Computed values

| Crystal | Symmetry | Theory | Bulk elastic modulus [GPa] |
|---|---|---|---|
| InRuF6 | R-3 | r2SCAN | 34 |
| Zr2MnPt | P4/mmm | r2SCAN | 120 |